DFT results

Within MS0, tetragonal Sn<sub>4</sub>Ni<sub>15</sub>Sb (P4/mmm) (remark: doubtful: the average over energy may be far from the value at the Fermi level itself, and can even change the other way) is found to have a density of states within about 0.4 eV of the Fermi level of 0.680 states/eV per atom.